Calculated properties

formula & space group & method & electronic density of states near the Fermi level (within about 0.2 eV) [states/eV per atom] & average vF [10⁵ m/s] \\
\hline
ScZnAlSn & Pmmm & OFR2 & 0.415 & 6.309 \\